First-principles data

Crystal, System, Functional, Remark, Harmonic band position averaged over modes with intensities as weights [cm^-1], Harmonic wavenumber after deuteration (H → D) [cm^-1]
amorphous SiO2 surface model (OH coverage = 4.1 nm⁻²), "band of the Mo-Cl stretch of Cl bonded to Mo (mixed with the Mo-O stretch of OH bonded to Mo and Si; 2 modes per cell) at the reacting site before the step O-H* + O-MoCl4* → (O)2MoCl3* + HCl (earlier: MoCl5 binds at O-H and loses Cl as HCl), computational cell 1.5 nm² in area", r2SCAN+rVV10, "such values missed their lab check in r2SCAN+rVV10; one small patch, and a learned potential made the glass; less sure, as it couples to atoms that were held", 424, 418